Calculated properties

Pd₇Cu (space group Fm-3m); r²SCAN; average on-site IFC (Pd) 147 N/m; average on-site IFC (Cu) 75 N/m